Simulation summary

Calculations on a •N≡Ga3 center near the SiO2 interface with polar GaN surfaces (1.0 Å into the GaN from interface 2, the N face, (000-1), of GaN against SiO2, total charge 0, reaction: N• + H2 → N-H + H) with HISS + transition-state theory with a kT/h prefactor (remark: one path at one site in one model; the products have a lower arrangement; not checked against measurements) yield a log10 of the zero-point-corrected reverse rate per second (at 125 °C) of -1.2 and a log10 of the zero-point-corrected reverse rate per second (at 400 °C) of 4.8.

With DFT-r2SCAN, we obtain for the N site occupied by O in a stack of amorphous Ta2O5 between two TiN(001) contacts with an extra 5.2 O per nm² (in the electrode's outer plane at interface 1, at a site bonded to 5 Ti, 8.6×10¹³ per cm²) (remark: one site in one model; not checked against measurements) a formation energy at the electrode's Fermi level (against O2 molecules and N2 molecules) of -2.61 eV.

With PBEsol ΔSCF on r2SCAN+rVV10 geometries, we obtain for a C atom (bonded to 2 H, C and Al; C-C 1.54 Å, C-Al 1.95 Å) of intact adsorbed AlEt3 on bare a-InGaZnO4 (coverage 0.86 per nm²) (remark: its lab check passed, but had no case like this; one small patch, and a learned potential made the glass; at best metastable, as a reacted form is lower) a core-level C 1s binding energy (from the vacuum level of the adsorbate-free surface, calibrated to one measured line) of 288.93 eV.

With rev-vdW-DF2, we obtain for a coherently strained Ru film on bare ZrN(100) (remark: the same calculation in r2SCAN+rVV10 missed its lab check on wetting; a stack has a lower form in a 2×2 cell) an energy per atom to add monolayer 2 from the unstrained bulk metal of 0.30 eV and an energy per atom to add monolayer 3 from the unstrained bulk metal of 0.27 eV.